DFT results

Task: estimate the SevenNet-l3i5 (machine-learned potential) result for a neutral titanium monovacancy (site 2 of 2) in C$_3$Mo$_2$Ti$_2$ (No. 160) (28-atom supercell, referenced to the pure elements).
Answer: defect formation energy 3.57 eV

Q: What does PBE give for a neutral Cu interstitial in GeSiC2 (R3m) (28-atom cell, from the pure elements)?
A: The defect formation energy is 4.39 eV.

Q: What does PET-OMat-S (machine-learned potential) give for neutral tungsten on the tantalum site in a sheet of S$_4$TaW (36-atom supercell, referenced to the pure elements)?
A: The defect formation energy is 0.56 eV.

Q: What does r²SCAN+D3(BJ) give for a neutral In-on-Se antisite (site 3 of 3) in In3GaSe3S (P3m1) (32-atom cell, from the pure elements) (remark: doubtful)?
A: The defect formation energy is 3.09 eV.

Q: What does PBEsol give for a neutral H interstitial in rock-salt YBi (Fm-3m) (32-atom cell, Y-rich) (remark: doubtful)?
A: The defect formation energy is 0.54 eV.

Task: estimate the MACE-MPA-0 (machine-learned potential) result for a neutral zirconium monovacancy in COZr$_2$ (No. 166) (28-atom supercell, referenced to the pure elements).
Answer: defect formation energy 2.80 eV

Q: What does PBEsol give for neutral magnesium on the tantalum site in MgNbO$_6$Ta (No. 113) (36-atom supercell, referenced to the pure elements)?
A: The defect formation energy is 8.46 eV.

Q: What does r²SCAN+D4 give for a neutral hydrogen interstitial defect in Al$_4$As$_3$Sb (No. 8) (biaxially strained by +1.2% in the (10$\bar{1}$0) plane (ordered-cell indices), supercell of 32 atoms, chemical potentials of the pure elements) (remark: doubtful: it includes the strain energy of another functional's geometry)?
A: The defect formation energy is 1.69 eV.

Q: What does PBEsol give for a neutral zirconium monovacancy in NZr$_2$ (No. 136) (24-atom supercell, Zr-rich conditions)?
A: The defect formation energy is 4.17 eV.

Task: estimate the PBEsol result for a neutral indium monovacancy in CInZr$_2$ MAX phase (32-atom supercell, referenced to the pure elements).
Answer: defect formation energy 2.81 eV

Q: What does PBE give for a neutral titanium monovacancy in HfNTi (No. 65) (24-atom supercell, referenced to the pure elements) (remark: doubtful: it includes the strain energy of another functional's geometry)?
A: The defect formation energy is 3.28 eV.

Task: estimate the PBE result for a neutral nitrogen monovacancy (site 5 of 6) in Hf$_2$N$_6$Nb$_3$Ti (No. 156) (48-atom supercell, referenced to the pure elements).
Answer: defect formation energy 2.92 eV

Task: estimate the MACE-MPA-0+D3(BJ) (machine-learned potential) result for a neutral Ge vacancy in GeSiO4 (P-421m) (24-atom cell, from the pure elements).
Answer: defect formation energy 10.95 eV

Task: estimate the PBE result for a neutral Se interstitial in Zn5S3Se2 (Cm) (30-atom cell, from the pure elements).
Answer: defect formation energy 2.40 eV

Task: estimate the MACE-MPA-0 (machine-learned potential) result for the neutral magnesium self-interstitial in CdMgTe$_2$ (No. 156) (36-atom supercell, referenced to the pure elements).
Answer: defect formation energy 0.70 eV

Task: estimate the TPSS result for a neutral lithium interstitial defect in HfN$_8$Si$_5$ (No. 82) (28-atom supercell, referenced to the pure elements) (remark: doubtful: it includes the strain energy of another functional's geometry).
Answer: defect formation energy 2.84 eV

Task: estimate the LDA result for a neutral Sc-on-Ga antisite in ScGaN2 (R-3m) (28-atom cell, from the pure elements) (remark: doubtful: it includes the strain energy of another functional's geometry).
Answer: defect formation energy -3.78 eV

Q: What does r2SCAN give for a neutral aluminum monovacancy in AlAs$_3$Ga$_3$Sb (No. 6) (32-atom supercell, referenced to the pure elements) (remark: doubtful: it includes the strain energy of another functional's geometry)?
A: The defect formation energy is 3.29 eV.

Task: estimate the WC result for a neutral copper interstitial defect in rhombohedral lanthanum oxyfluoride (No. 166) (24-atom supercell, referenced to the pure elements) (remark: doubtful: it includes the strain energy of another functional's geometry).
Answer: defect formation energy 4.13 eV

Q: What does r²SCAN+D3(BJ) give for a neutral Ga interstitial in Ga2AlP2As (P3m1) (24-atom cell, from the pure elements) (remark: doubtful: it includes the strain energy of another functional's geometry)?
A: The defect formation energy is 3.82 eV.

Task: estimate the PBE result for a neutral P vacancy (site 6 of 6) in InGaP2 (P3m1) (36-atom cell, from the pure elements) (remark: doubtful).
Answer: defect formation energy 2.06 eV

Task: estimate the PBEsol result for a neutral molybdenum monovacancy in MoRu (No. 187) (+1.6% biaxial (0001) strain, 36-atom supercell, Mo-rich conditions).
Answer: defect formation energy 2.82 eV

Q: What does PBE give for neutral aluminum on the arsenic site in aluminum arsenide (AlAs) (54-atom supercell, Al-rich conditions) (remark: doubtful)?
A: The defect formation energy is 2.56 eV.

Q: What does PBEsol give for a neutral Cu-on-In antisite in Ag3Cu2In (P-6m2) (24-atom cell, from the pure elements) (remark: doubtful: it includes the strain energy of another functional's geometry)?
A: The defect formation energy is -0.08 eV.

Q: What does AM05 give for a neutral antimony monovacancy in AsCu$_4$Sb (No. 99) (24-atom supercell, referenced to the pure elements) (remark: doubtful: it includes the strain energy of another functional's geometry)?
A: The defect formation energy is 2.13 eV.

Task: estimate the PBE result for the neutral oxygen self-interstitial in theta-aluminum oxide (60-atom supercell, O-rich conditions).
Answer: defect formation energy 2.39 eV

Q: What does PBE give for the neutral oxygen self-interstitial in zinc(II) oxide (ZnO) (36-atom supercell, Zn-rich conditions)?
A: The defect formation energy is 4.69 eV.

Q: What does MACE-MPA-0 (machine-learned potential) give for neutral phosphorus on the cobalt site (site 2 of 2) in Co$_3$Ni$_3$P$_4$ (No. 25) (30-atom supercell, referenced to the pure elements)?
A: The defect formation energy is 2.23 eV.

Task: estimate the PBEsol result for a neutral Ge vacancy in Hf3Ge2 (P4/mbm) (30-atom cell, Ge-rich).
Answer: defect formation energy 3.47 eV

Task: estimate the rev-vdW-DF2 result for a neutral S vacancy in CoSO (P3m1) (27-atom cell, from the pure elements).
Answer: defect formation energy 0.84 eV

Q: What does MACE-MPA-0 (machine-learned potential) give for a neutral carbon monovacancy (next to 5 Ti and 1 W) in C$_4$Ti$_7$W (No. 160) (24-atom supercell, referenced to the pure elements)?
A: The defect formation energy is 2.48 eV.

Task: estimate the PBEsol result for a neutral rhenium monovacancy in NbReSi (No. 157) (27-atom supercell, referenced to the pure elements).
Answer: defect formation energy 0.85 eV